Calculated properties

PBEsol on HSE06 geometries predicts that a vanadium dopant on a B site in boron nitride (F-43m, no. 216) (charge +1, spin 1/2, about D2d symmetry, nucleus: B with 4 N at 1.56 to 1.57 Å, 3.62 Å from the atom with the most spin, mean of 4 alike) (remark: not a gapped ground state in this method) has an isotropic ¹¹B hyperfine coupling a of 0.20 MHz, an axial ¹¹B hyperfine coupling b (A∥ = a + 2b) of 0.59 MHz, a quadrupole coupling eQVzz/h of ¹¹B of -0.11 MHz and a net spin on the atom (in its Voronoi cell) of 0.000 electrons.